| compound | symmetry | theory | result |
|---|---|---|---|
| PtCoOSe | R3m | PET-OMAD-S (machine-learned potential) | C44 6.13 GPa; VRH Poisson's ratio 0.417 |
| SnGe4STe4 | R3m | PET-MAD-S 1.6 (machine-learned potential) | C44 29.05 GPa; VRH Poisson's ratio 0.210; longitudinal wave velocity of the polycrystalline aggregate 3.187 km/s; transverse sound velocity vt of the polycrystalline aggregate 1.930 km/s; Debye temperature (elastic) 210.2 K |
| ordered In0.5Ga0.5Sb0.25P0.75 | R3m | PET-MAD-S 1.6 (machine-learned potential) | C44 29.45 GPa; Γ-point frequency of the computational cell's topmost phonon branch 364.7 1/cm; VRH Poisson's ratio 0.282; empirically estimated Vickers hardness 4.653 GPa; longitudinal wave velocity of the polycrystalline aggregate 4.572 km/s; transverse sound velocity vt of the polycrystalline aggregate 2.518 km/s |
| FeCoNiAl | P4mm | PET-OMat-S (machine-learned potential) | C44 112.0 GPa; VRH Poisson's ratio 0.339 |